LAK predicts that Li4MgP2 (Pmm2) has a density of 1.76 g cm⁻³.

r2SCAN+U gives ZnNiCo3O8 (R-3m) a largest atomic magnetic moment of 1.30 μ_B, a magnitude of the spin polarization at the Fermi level of 100 % and an energy gain of the FM state over the most stable alternative spin configuration of -12 meV per magnetic atom.

HSEsol predicts that AgCuB2S4 (R3) has a calculated electronic band gap of 2.95 eV.

DFT-r2SCAN predicts that Ba2BiRuO6 (R-3) has a formation enthalpy of -2.05 eV atom⁻¹.

an optimally tuned hybrid (PBE-based) predicts that LiLa2NbO6 (R-3) has a tuned short-range exact-exchange mixing parameter of 22.6 % and a spread of the Wannier function used for tuning of 1.49 Å².

r2SCAN+U gives Co2Ge3O8 (R-3m) a density of 5.53 g cm⁻³ and a decomposition energy ΔEd (compound minus competing phases) of 96 meV/atom. When Co2Ge3O8 (ordered spinel, P4332) is measured, the density is 5.51 g/cm³ (X-ray density).

DFT-PBE gives ZrTi2Nb (Fm-3m) a mean atomic volume of 18.6 A^3/atom.

DFT-r2SCAN gives FeNi3Si2 (P-3m1) a formation enthalpy of -0.38 eV atom⁻¹.

r2SCAN+rVV10 predicts that Ba2SnI6 (P-3m1) has a mean atomic volume of 47.5 A^3/atom.

DFT-PBE predicts that LaRh2Ga3 (P6/mmm) has a density of 8.38 g cm⁻³, a decomposition energy ΔEd (compound minus competing phases) of 45 meV/atom, a cohesive energy of 4.63 eV atom⁻¹ and a N(EF) of 0.85 per eV per atom.

DFT-r2SCAN gives La2Cu2Tl (P4/mbm) a density of 8.26 g cm⁻³, a decomposition energy ΔEd (compound minus competing phases) of 20 meV/atom, a cohesive energy of 3.86 eV atom⁻¹ and a N(EF) of 0.69 per eV per atom.

DFT-r2SCAN gives Li6PdBr6Cl2 (I4/mmm) a density of 3.63 g cm⁻³, a decomposition energy ΔEd (compound minus competing phases) of 50 meV/atom and a cohesive energy of 3.13 eV atom⁻¹.

r2SCAN+rVV10 gives VCl2·2H2O (C2/m) a largest atomic magnetic moment of 2.18 μ_B, a magnetization of 0.00 T and an energy gain of the FM state over the most stable alternative spin configuration of -154 meV per magnetic atom.

DFT-PBE predicts that LaCl3 (lanthanum chloride) (Pm-3m) has a formation enthalpy of -1.97 eV atom⁻¹. Experiment gives LaCl3 (hexagonal, P63/m) a formation enthalpy of -1071 kJ/mol.

r2SCAN+U+rVV10 predicts that CaLaFeO4 (P4/nmm) has a net spin moment of 0.00 μ_B/atom.

DFT-r2SCAN gives OsNF5 (P-1) a largest atomic magnetic moment of 1.13 μ_B, a magnetization of 0.00 T and an energy gain of the FM state over the most stable alternative spin configuration of -39.5 meV per magnetic atom.